Calculated properties

Formula	Space group	System	Method	Volume [Å³ per atom]
WTi2Pt	P4/mmm	-	PBEsol	15
Mg2Zn4SbAs3	Cm	-	PBEsol	20
Pb₆S₅	#12	+2% biaxial strain in the (001) plane	PET-OMAD-S (machine-learned potential)	27
ordered In₀.₅Ga₀.₅S₀.₇₅Se₀.₂₅	#156	at 1.5 GPa	LDA	23
Pt2Ag3Au3	Fmmm	-	PET-OMAD-S (machine-learned potential)	16
W7Ru	C2/m	-	r2SCAN+SOC	16
Fe₂CaSi₂	#139	-1% uniaxial strain along [100]	PBEsol	15
ordered Sc₀.₅Ga₀.₅N	#31	-	PET-OMAD-S (machine-learned potential)	13